Calculated properties

rSCAN gives Mn<sub>2</sub>P<sub>2</sub>S<sub>3</sub>Se<sub>3</sub> [#8] a calculated electronic band gap of 1.3 eV.
PBEsol predicts that Ta3W4Ag [Pm] has a D(E) averaged from about 0.2 eV below to about 0.2 eV above E<sub>F</sub> of 0.715 states/eV per atom.
PET-OMAD-S (machine-learned potential) gives GaAl<sub>3</sub>P<sub>2</sub>As<sub>2</sub> [#6] (+0.8% strain applied along the [001] axis) a volume per atom of 22 Å^3/atom.
PBEsol gives Pb<sub>2</sub>GaSbO<sub>6</sub> [#123] (+1.5% strain applied along the [110] axis) a volume per atom of 13 Å^3/atom.
r2SCAN gives Pb<sub>2</sub>ZrTiO<sub>6</sub> [#8] a volume per atom of 14 Å^3/atom.
PBE gives TiWAl2 [P4/mmm] (remark: doubtful) a D(E) averaged from about 0.2 eV below to about 0.2 eV above E<sub>F</sub> of 0.742 states/eV per atom and a ⟨v<sub>F</sub>⟩ of 3.097 10⁵ m/s.
r2SCAN predicts that SrZrO<sub>3</sub> [#99] has a calculated direct gap E<sub>g</sub>,dir of 4.270 eV.
Stillinger-Weber (force field) predicts that Cd<sub>2</sub>ZnS<sub>3</sub> [#156] has a bulk modulus K of 74 GPa.
PBEsol predicts that YFeBC [#99] has a D<sub>calc</sub> of 5.848 g/cm^3, a mean distance to the closest neighbouring atom of 1.901 Å, a lattice constant a of 3.519 Å, a unit-cell edge length c of 7.684 Å and an average distance from the Y site to the atoms in its nearest-neighbour shell of 2.670 Å.
PBE gives Hf<sub>2</sub>ZrTiN<sub>4</sub> [#8] ((010) biaxial strain, ε = -3%) a D(E) averaged from about 0.2 eV below to about 0.2 eV above E<sub>F</sub> of 0.361 states/eV per atom, an elastic strain energy of 34.35 meV per atom and a mean in-plane normal stress in the tension-positive convention of -16.83 GPa.
PBEsol predicts that NbZrTi<sub>2</sub>O<sub>8</sub> [#119] has a net spin moment of 0.1 μB/atom.
PBEsol predicts that SiO2 [I-4m2] (-1.5% biaxial strain in the (100) plane) has an electron effective mass m* of 0.64 m_e. Experimentally, SiO2 (amorphous) has an electron mass of 0.5 m_e (film, tunnelling effective mass, thermally grown thin oxide, Fowler-Nordheim tunnelling).
PBEsol gives CrPt2CoO4 [P-1] (+2.4% biaxial strain in the (010) plane) a net spin moment of 0.0 μB/atom.
MACE-MPA-0 (machine-learned potential) predicts that GaSb<sub>2</sub> [#205] has a volume per atom of 26 Å^3/atom.
PBEsol gives Co<sub>4</sub>B<sub>3</sub> [#15] a net spin moment of 0.1 μB/atom.
PBE predicts that a sheet of GaTe (-1% biaxial strain in its plane) has a CBM depth below vacuum of 3.7 eV.
LDA gives NbCo<sub>2</sub> [#227] an electronic density of states at the Fermi level N(E<sub>F</sub>) of 1.484 states/eV per atom.
rev-vdW-DF2 predicts that SiMoN<sub>2</sub>F<sub>4</sub> [#38] has a lattice constant a of 5.652 Å, a unit-cell parameter b of 8.348 Å, a unit-cell edge length c of 5.145 Å, a D<sub>calc</sub> of 3.120 g/cm^3 and a mean distance to the closest neighbouring atom of 1.711 Å.
PET-OMAD-S+D3(BJ) (machine-learned potential) gives nevskite (BiSe) [P-3m1] (+1.5% biaxial strain in the (0001) plane) an elastic strain energy of 1.446 meV per atom and a mean in-plane normal stress in the tension-positive convention of 0.572 GPa.
PBE predicts that SnSiC<sub>2</sub> [#115] has a wavenumber of the lowest-lying optical phonon at the Brillouin zone centre (negative if imaginary) of 237.3 cm-1.
SCAN predicts that a freestanding sheet of GeSSe (ε<sub>biax</sub> = +3% in plane) (remark: without LO-TO splitting) has an ω<sub>max</sub>(Γ) of 356 cm-1.
PBEsol gives LiGaS<sub>2</sub> [#164] ((0001) biaxial strain, ε = -3%) a static k value of 19.
PBEsol gives Ru<sub>3</sub>Rh [#25] a D<sub>calc</sub> of 12.62 g/cm^3, a mean distance to the closest neighbouring atom of 2.634 Å, a lattice constant a of 2.689 Å, a unit-cell parameter b of 4.259 Å, a unit-cell edge length c of 4.665 Å and an avg. NN distance at the Rh site (12 neighbors) of 2.664 Å.
SevenNet-l3i5 (machine-learned potential) gives TaNb2CN2 [Cm] (remark: without LO-TO splitting) an ω<sub>max</sub>(Γ) of 613 cm-1.
r2SCAN predicts that a freestanding sheet of InGaSSe (ε<sub>biax</sub> = +1% in plane) has an electron effective mass m* of 0.22 m_e.
RPBE gives KBa2Ta3O9 [P-3m1] a D(E) averaged from about 0.4 eV below to about 0.4 eV above E<sub>F</sub> of 0.193 states/eV per atom.
HSE06@PBE gives PbSiCl<sub>6</sub> [#149] (under +2.25% shear between [11-20] and [0001]) a calculated direct gap E<sub>g</sub>,dir of 4.755 eV.
rev-vdW-DF2 predicts that NiSnCl<sub>6</sub> [#146] (with the lattice vectors of NiSnBr<sub>6</sub>) has an electron effective mass m* of 7.00 m_e.
rigid-ion Morse (force field) predicts that Ba<sub>4</sub>Zr<sub>3</sub>SnO<sub>12</sub> [#123] ((001) biaxial strain, ε = +1%) has a volume per atom of 15 Å^3/atom.
HSE06 predicts that In2NiF4 [I4/mmm] (remark: not the ground state) has a calculated electronic band gap of 3.3 eV.
PBE gives Ti2Mn2CdGe7 [I-4m2] a formation energy per atom of -0.1 eV atom⁻¹.
LDA gives Pt<sub>4</sub>Au<sub>3</sub> [#160] (+1% strain applied along the [0001] axis) a mean ε<sub>trans</sub> of -0.342 %.